First-principles data

r2SCAN with semicore states gives an O atom (bonded to 1 In, 2 Ga and 1 Zn at 1.87 to 2.33 Å) in low-density amorphous InGaZnO4 (4.75 g/cm³) (defect-free, quenched sample 1) (remark: such values missed their lab check; a learned potential made the glass) a ¹⁷O quadrupole coupling constant (C_Q) of -3.10 MHz.